Simulation summary

Within r2SCAN+D3(BJ), Nb(Ti) in trigonal HfS4Ti (P-3m1) (substitution level 1/4) (remark: doubtful: the moment doesn't fit the electron count, so bands are partly filled on this k-mesh) is found to have a net spin moment of the cell of 0.502 μB and a largest spin moment on one atom of 0.241 μB.
Mn(Fe) in rhombohedral bismuth ferrite (substitution level 1/6) was studied in RPBE, where its net spin moment of the cell equals 1 μB and its largest spin moment on one atom equals 3.832 μB.
Bi substituting for Sn (site 2 of 2) in RbSn2P3O12 (R-3) (1 in 4) was studied in vdW-DF-cx, where its net spin moment of the cell equals 1 μB and its largest spin moment on one atom equals 0.143 μB.
Within r2SCANh, Vac(P)⁰ (site 1 of 7) in rhombohedral GaIn6P7 (R3m) (42 atoms per supercell) (remark: doubtful) is found to have a net spin moment of the cell of 1 μB.
Within PBE, Vac(Cr)⁰ in spinel cadmium chromium sulfide (Fd-3m) (28 atoms per supercell) is found to have a net spin moment of the cell of 18 μB and a largest spin moment on one atom of 2.707 μB.
Within PBE+D3(BJ), Vac(In)⁰ (site 2 of 3) in trigonal GaIn3S2Se2 (P3m1) (biaxial ε∥ = +1.5% on (0001), 32 atoms/cell) (remark: doubtful: the moment doesn't fit the electron count, so bands are partly filled on this k-mesh) is found to have a net spin moment of the cell of 0.543 μB and a largest spin moment on one atom of 0.036 μB.
Within PBEsol, Vac(Ta)⁰ (site 2 of 2) in monoclinic LaO8Ta2Y (C2) (24 atoms per supercell) is found to have a net spin moment of the cell of 1 μB and a largest spin moment on one atom of 0.340 μB.
Within r2SCAN+D4, Sb(Ga)⁰ in orthorhombic Al3BiGaSb3 (Pmm2) (32 atoms per supercell) is found to have a net spin moment of the cell of 0.002 μB and a largest spin moment on one atom of 0.000 μB.
Bi(Sn) in trigonal HfS4Sn (P-3m1) (substitution level 1/4) was studied in PBE+D3(BJ) (remark: doubtful), where its net spin moment of the cell equals 0.101 μB and its largest spin moment on one atom equals 0.011 μB.
A neutral In interstitial in InAlSb2 (P3m1) (36-atom cell) was studied in PBEsol (remark: doubtful), where its net spin moment of the cell equals 0.109 μB and its largest spin moment on one atom equals 0.004 μB.
Vac(Ge)⁰ (next to 4 Ge) in trigonal GeSi2 (P3m1) (36 atoms per supercell) was studied in LDA (remark: doubtful), where its net spin moment of the cell equals 0.138 μB and its largest spin moment on one atom equals 0.013 μB.
Within LDA, Mo(Ge)⁰ (next to 5 Ge, 2 Mo and 3 W) in orthorhombic Ge6Mo2W (C222) (36 atoms per supercell) is found to have a net spin moment of the cell of 0.002 μB and a largest spin moment on one atom of 0.000 μB.
Within r2SCAN+D3(BJ), Mg(Cl)⁰ (site 1 of 2) in trigonal Cl5IMg3 (P31m) (27 atoms per supercell) is found to have a net spin moment of the cell of 0.999 μB and a largest spin moment on one atom of 0.053 μB.
Si(Al) in alpha-aluminum fluoride (substitution level 1/8) was studied in r2SCAN, where its net spin moment of the cell equals 1 μB and its largest spin moment on one atom equals 0.428 μB.
Vac(Ga)⁰ in rhombohedral GaIn3P4 (R3m) (32 atoms per supercell) was studied in r2SCAN (remark: doubtful: the moment doesn't fit the electron count, so bands are partly filled on this k-mesh), where its net spin moment of the cell equals 1.318 μB and its largest spin moment on one atom equals 0.200 μB.
Vac(K)⁰ in rhombohedral ClHK2 (R-3m) (28 atoms per supercell) was studied in PBE, where its net spin moment of the cell equals 1 μB and its largest spin moment on one atom equals 0.075 μB.
Within PBE+D3(BJ), Br substituting for Se (site 1 of 3) in Se5S (C2) (1 in 30) is found to have a net spin moment of the cell of 0.999 μB and a largest spin moment on one atom of 0.312 μB.
Within PBE, Ti(Nb) in rhombohedral sodium niobate (NaNbO3) (R3c) (substitution level 1/8) (remark: doubtful) is found to have a net spin moment of the cell of 0.000 μB and a largest spin moment on one atom of 0.000 μB.
Within rev-vdW-DF2, In substituting for Pb (site 3 of 4) in Pb2ZnO3 (P4mm) (12.5% In) is found to have a net spin moment of the cell of 0.969 μB and a largest spin moment on one atom of 0.236 μB.
Within r2SCAN, B(C) (site 1 of 7) in 21R-silicon carbide (B doping level: 14.3%) (remark: doubtful) is found to have a net spin moment of the cell of 0.180 μB and a largest spin moment on one atom of 0.076 μB.
Vac(Al)⁰ in rhombohedral AlN4Sc3 (R-3m) (32 atoms per supercell) was studied in PBEsol (remark: doubtful: the moment doesn't fit the electron count, so bands are partly filled on this k-mesh), where its net spin moment of the cell equals 0.838 μB and its largest spin moment on one atom equals 0.097 μB.
A neutral Zn vacancy (site 2 of 3) in Zn3InAlO6 (R3m) (33-atom cell) was studied in PBEsol, where its net spin moment of the cell equals 1.988 μB and its largest spin moment on one atom equals 0.361 μB.
Within PBEsol+D3(BJ), P(O) in cuprite cuprous oxide (substitution level 1/8) (remark: doubtful) is found to have a net spin moment of the cell of 0.000 μB and a largest spin moment on one atom of 0.000 μB.
H(i)⁰ in orthorhombic O16Si3Sn9 (C222) (28 atoms per supercell) was studied in PBEsol (remark: doubtful), where its net spin moment of the cell equals 0.498 μB and its largest spin moment on one atom equals 0.114 μB.
Within LDA, a neutral Ge vacancy (site 3 of 7) in Ge7Si (P3m1) (32-atom cell) (remark: doubtful) is found to have a net spin moment of the cell of 0.276 μB and a largest spin moment on one atom of 0.047 μB.
Sn(Bi) (site 1 of 2) in rhombohedral Bi2O6RuSc (R3) (substitution level 1/6) was studied in PBEsol, where its net spin moment of the cell equals 3.995 μB and its largest spin moment on one atom equals 1.030 μB.
Within PBE, Vac(Cl)⁰ (4-fold site) in rhombohedral Cl4KLa (R-3m) (24 atoms per supercell) is found to have a net spin moment of the cell of 1.003 μB and a largest spin moment on one atom of 0.247 μB.
Vac(Hf)⁰ in cubic GeHf3O8 (P-43m) (24 atoms per supercell) was studied in PBE, where its net spin moment of the cell equals 4 μB and its largest spin moment on one atom equals 0.483 μB.
Within PBE, Vac(B)⁰ in cristobalite-type boron phosphate (48 atoms per supercell) is found to have a net spin moment of the cell of 3 μB and a largest spin moment on one atom of 0.415 μB.
Nb(Fe)⁰ in cubic Fe4NbZr (F-43m) (24 atoms per supercell) was studied in PBE (remark: doubtful), where its net spin moment of the cell equals 19.99 μB.
A neutral Al vacancy in Ga2Al2SnO8 (C2/m) (39-atom cell) was studied in PBEsol, where its net spin moment of the cell equals 3 μB and its largest spin moment on one atom equals 0.468 μB.
Within PBEsol, P(Te) in cubic K3SbTe4 (I-43m) (substitution level 1/16) is found to have a net spin moment of the cell of 1 μB and a largest spin moment on one atom of 0.279 μB.